Computed values

Compound; Symmetry; Method; V/N [Å³/atom]
NaGa2; Imma; r²SCAN; 20.3
Bi(BF4)F2; P1; r2SCAN+rVV10; 12.7